With PBEsol, we obtain for Ru at the bcc Mo Σ19 (116)[1-10] symmetric tilt boundary (one solute atom per 0.61 nm²) (remark: the same calculation in r2SCAN missed its lab check) a segregation energy from a substitutional site in bulk Mo (negative if bound) (most stable site) of -1.11 eV.